Computed values

| compound | symmetry | method | compression modulus [GPa] |
|---|---|---|---|
| Cu<sub>2</sub>Cd<sub>3</sub>O<sub>5</sub> | C2/c, #15 | r2SCAN+U | 145 |